First-principles data

| Crystal | System | Method | Remark | Result |
|---|---|---|---|---|
| CH$_{3}$NCH$_{2}$ on Si-terminated MnP-type RhSi(011) (cell axes b < a < c) pre-covered with 12.6 Si/nm² | supercell area of 1.58 nm² | rev-vdW-DF2 | the surface itself rearranges; the search may have missed a lower arrangement of the layer | smallest bond length between C of the adsorbate and Si of the surface 1.98 angstrom; smallest bond length between N of the adsorbate and Si of the surface 1.90 angstrom; internal C-H bond length of the adsorbate 1.10 angstrom; longest C-N bond length in the adsorbate 1.49 angstrom |
| CH$_{3}$CH(CH$_{3}$)NCH(ads) on the mixed Ni–Si termination of NiSi(010) (unit cell edges b < a < c) | - | rev-vdW-DF2 | - | smallest bond length between C of the adsorbate and Si of the surface 1.89 angstrom; smallest bond length between N of the adsorbate and Si of the surface 1.86 angstrom; longest C-N bond length in the adsorbate 1.49 angstrom; length of the longest C-C bond within the adsorbed species 1.53 angstrom |
| CH2C(C)NH2 adsorbed on Co/Si-terminated CoSi2(110) | - | rev-vdW-DF2 | - | smallest bond length between C of the adsorbate and Si of the surface 1.89 angstrom; smallest bond length between C of the adsorbate and Co of the surface 2.24 angstrom; smallest bond length between H of the adsorbate and Co of the surface 1.81 angstrom; smallest bond length between N of the adsorbate and Si of the surface 2.10 angstrom; length of the longest C-C bond within the adsorbed species 1.48 angstrom; longest C-H bond length in the adsorbate 1.15 angstrom |
| CH2 adsorbed on Si-terminated TaSi2(10-12) precovered with 15.7 Si per nm² | 1.53 nm² cell | rev-vdW-DF2 | the layer has a lower arrangement that the search missed; the layer is metastable | smallest bond length between C of the adsorbate and Si of the surface 1.90 angstrom; internal C-H bond length of the adsorbate 1.10 angstrom |
| CH$_{3}$ adsorbed on the CH$_{3}$CH(CH$_{3}$)O-precovered, Si-terminated C54-TiSi$_{2}$(111) surface (4.4 CH$_{3}$CH(CH$_{3}$)O/nm²) | supercell area of 1.36 nm² | rev-vdW-DF2 | the surface itself rearranges; the layer rearranges into a higher form than its reference, and a lower one may exist; an adsorbed state may be short-lived; the layer has a lower arrangement that the search missed; the search may have missed a lower arrangement of the layer | smallest bond length between C of the adsorbate and Si of the surface 1.90 angstrom; internal C-H bond length of the adsorbate 1.10 angstrom |
| CH* on Co/Si-terminated CoSi(100) with Si* preadsorbed at 15.4 nm⁻² | supercell area of 1.17 nm² | rev-vdW-DF2 | - | smallest bond length between C of the adsorbate and Si of the surface 1.89 angstrom; internal C-H bond length of the adsorbate 1.10 angstrom |
| CH$_{2}$ on Si-terminated NiSi$_{2}$(111) with a preadsorbed CH$_{3}$ density of 3.5 × 10¹⁴ cm⁻² | supercell area of 1.15 nm² | rev-vdW-DF2 | - | smallest bond length between C of the adsorbate and Si of the surface 1.83 angstrom; smallest bond length between C of the adsorbate and Ni of the surface 2.10 angstrom; internal C-H bond length of the adsorbate 1.10 angstrom |